DFT results

reaction of HF with Si(OH)3(GeH3) in water to give SiF(OH)3 and GeH4, 1 M undissociated species in pure water, implicit solvent only by ωB97M-V/C-PCM//B3LYP-D4 (remark: checked against only a few measurements) -> Δ_rG(25 °C) -147.5 kJ/mol
amorphous indium gallium zinc oxide with an atomic ratio of In:Ga:Zn = 1:3:6, Zn atom (bonded to 4 O; 2.79 Å from the defect) at an O vacancy holding one H (charge -1; as H on metal; the missing O was bonded to 1 In and 2 Zn; nearest metals Zn at 1.8 Å, In at 2.1 Å, Zn at 2.8 Å, Zn at 2.8 Å and Zn at 3.0 Å) by HSE06 on r2SCAN geometries (remark: such values missed their lab check; a learned potential made the glass; it may ionize in a larger cell; metals trap two of the electrons, and in HSE06 such forms are almost never as stable as charge +1) -> ⁶⁷Zn quadrupole coupling C_Q (eQV_zz/h) 17.5 MHz
hydroxylated α-Al2O3(0001), with 15.3 bridging OH per nm², reaction O-H* + Ta(NMe2)5 → O-Ta(NMe2)4* + HNMe2 (first ligand exchange), 1.37 nm² cell by transition-state theory on ωB97M-V//r2SCAN+rVV10 (remark: r2SCAN+rVV10 missed its lab check on barriers) -> log10 k_ads→TS (k in s⁻¹) at 100 °C -2.9, log10 k_ads→TS (k in s⁻¹) at 200 °C 0.5, log10 k_ads→TS (k in s⁻¹) at 300 °C 2.7, log10 k_ads→TS (k in s⁻¹) at 400 °C 4.3
glassy InGaZnO4, In atom (neighbours O at 2.06, 2.07, 2.16, 2.22 and 2.25 Å; nearest metal In at 3.15 Å; 4.41 Å from the defect) at an O vacancy (charge +1; the missing O was bonded to 1 In, 1 Ga and 1 Zn; nearest metals Ga at 1.7 Å, Zn at 2.1 Å, In at 2.2 Å, Zn at 2.8 Å and Zn at 3.0 Å) by HSE06 on r2SCAN geometries (remark: not checked against measurements; a learned potential made the glass; this method's Ga and In couplings were 30 to 70% too small in two measured radicals; the isotropic part lacks core polarization; this form is never the stable one in HSE06) -> isotropic hyperfine constant A_iso of ¹¹⁵In 54.2 MHz, principal hyperfine parameter A_ii of ¹¹⁵In (smallest in magnitude) 52.3 MHz, principal hyperfine parameter A_ii of ¹¹⁵In (second largest in magnitude) 52.5 MHz, principal value of A(¹¹⁵In) with the largest magnitude 58.0 MHz
SiC [F-43m], Lomer edge dislocation, Burgers vector 1/2⟨110⟩, line along ⟨110⟩, glide plane (001), core structure: 5/7 ring, dipole array with cores 15 Å apart by r2SCAN (remark: not checked against measurements; the crystal between the cell's cores is strongly sheared) -> dislocation line energy (core + elastic), average of the C and Si cores 2.503 eV/Å, pre-logarithmic factor of the dislocation elastic energy 1.234 eV/Å, average excess volume per unit length of the C-core and Si-core dislocations 2.9 Å³/Å
Ta2Si [I4/mcm], substitutional C on the Si site by PBEsol (remark: not checked against measurements) -> relative formation energy of C (most stable site = 0) under extreme Ta-rich conditions, at which a native defect forms at no energy cost 0.00 eV, relative formation energy of C (most stable site = 0) under extreme Si-rich conditions, at which a native defect forms at no energy cost 1.10 eV, formation energy relative to the most stable C site, at the midpoint of the chemical potential range 0.00 eV
AlN [P63mc], [0001](10-10) slip, interlayer distance across the slip plane: 1.79 Å by PBEsol on r2SCAN geometries (remark: not checked against measurements; a relaxation didn't converge; the crystal came apart on this path, so it's no barrier to slip) -> unstable stacking-fault energy, relaxed only along the normal 5184 mJ/m²
a-HfO2/ML-WSe2, Hf atom (bonded to 1 F at 1.91 Å and 7 O at 2.06 to 2.66 Å; bonded to the added F; 2.7 Å into the amorphous HfO2 from the interface) at an O dangling bond (backed by one Hf) with F in place of the O (charge 0; 1.3 Å into the amorphous HfO2 from the interface) in a stack by HSE06 ΔSCF on HSE06+D3(BJ) geometries (remark: atoms' shifts narrowly missed their lab check; one small model of the interface; the frozen core made Hf's shifts 21% too large in test molecules) -> E_B − ⟨E_B⟩ for Hf 4f (average taken inside the amorphous HfO2 without the defect) 0.15 eV